Calculated properties

ωB97X-D3(BJ) gives gaseous Zr(NCO)4⁺ (doublet, cation of: tetrakis(isocyanato)zirconium) a shortest Zr-N distance (center to ligand) of 1.976 Å, a longest Zr-N distance (center to ligand) of 2.089 Å, a smallest N-Zr-N angle of 74 degrees and a largest N-Zr-N angle of 116 degrees. ωB97M-V//ωB97X-D3(BJ) gives the gas-phase dissociation COBr2⁻ → COBr⁻ (as loosely held pieces) + Br (remark: not checked against measurements) a dissociation energy at 0 K of 0.65 eV.